Calculated properties

Q: What does DD-r²SCAN give for Ca on Ga's site next to Mg on Ga's site in beta-Ga2O3 (space group C2/m) (in its lowest form at each charge) (remark: the pair may not be bound; its two charges lie on unlike sites or axes; not checked against measurements)?
A: The transition level above valence band (0/-1) is 1.42 eV, the pressure coefficient of the transition level's height above the valence band (0/-1) is 5 meV/GPa and the pressure coefficient of the transition level's depth below the conduction band (0/-1) is 40 meV/GPa.

Q: What does r²SCAN+rVV10 give for the band of the O-H stretch of weakly hydrogen-bonded OH bonded to Hf and Si (one mode per cell) at the reacting site after the step O-H* + HfCl4 → O-HfCl3* + HCl on fully OH-covered Si-face 4H-SiC(0001) surface (one OH on each surface Si) (1.0 nm² cell) (remark: an idealized termination; the product may have lower forms)?
A: The harmonic wavenumber is 3584 cm-1 and the harmonic wavenumber with D in place of H is 2608 cm-1.

Q: What does harmonic transition-state theory on rev-vdW-DF2 give for the reaction CH3CH(CH3)O* → CH3CHCH3* + O* on Si/Ti-terminated Ti5Si3(0001) (remark: this method missed its lab check on barriers; the program warned about an electronic state)?
A: The log10 of the forward rate constant in s⁻¹ (200 °C) is 7.4, the log10 of the forward rate constant in s⁻¹ (300 °C) is 8.6 and the log10 of the forward rate constant in s⁻¹ (400 °C) is 9.4.

Q: What does harmonic transition-state theory on optB88-vdW//rev-vdW-DF2 give for H₂* + F* → HF* + H* on Rh(111) (11.9 F/nm² precoverage) (1.01 nm² cell) (remark: the same calculation in rev-vdW-DF2 missed its lab check on clean surfaces' barriers)?
A: The log10 of the forward rate constant in s⁻¹ (200 °C, per site at unit coverages) is 10.3, the log10 of the forward rate constant in s⁻¹ (300 °C, per site at unit coverages) is 10.7 and the log10 of the forward rate constant in s⁻¹ (400 °C, per site at unit coverages) is 10.9.

Task: estimate the ωB97M-V//ωB97X-D3(BJ) result for the gas-phase oxidative addition MoCp2 + N2H4 → Mo(NH2)2Cp2 (remark: this method missed its lab check on transition metals' reaction enthalpies).
Answer: reaction enthalpy at 298 K -151.7 kJ/mol, Gibbs energy of reaction at 100 °C and 1 bar -81.6 kJ/mol, Gibbs energy of reaction at 200 °C and 1 bar -63.9 kJ/mol, Gibbs energy of reaction at 300 °C and 1 bar -46.7 kJ/mol and Gibbs energy of reaction at 400 °C and 1 bar -29.9 kJ/mol

Q: What does HSE06 give for the carbon interstitial (C_i) in the vicinity of the Al₂O₃–4H-SiC(0001) interface (1.0 Å into the amorphous Al2O3 from interface 1, the Si face, (0001), of 4H-SiC against Al2O3, bonded to 1 O + 1 Si at charge +2, bonded to 1 Al + 1 H + 1 O + 1 Si at charge -2) (remark: one site in one model; shallow levels aren't counted; includes a wider rearrangement of the stack; the defect moves or rebonds away from this site)?
A: The stable charge with the Fermi level at the VBM of 4H-SiC is 2 e and the stable charge with the Fermi level at the CBM of 4H-SiC is -2 e.

Task: estimate the G0W0@ωB97X-D3(BJ)//ωB97X-D3(BJ) result for gaseous InCp (name: (cyclopentadienyl)indium).
Answer: binding energy of occupied level 1 (counted from the highest, with levels of like energy grouped) 8.5 eV

Q: What does rev-vdW-DF2//r²SCAN+rVV10 give for the reaction OH* + MeSO3H → O3SMe* + H2O (surface group's replacement) on hydroxylated bixbyite In2O3(111), with 3.4 bridging OH per nm² (1.78 nm² cell) (remark: not checked against measurements; a barrierless path may exist; a higher saddle may lie on the way; a lower path may exist; the product isn't quite the equation's; the saddle covers only a later part of the step; the saddle covers only part of the step)?
A: The reverse barrier (from the adsorbed products) is 0.25 eV.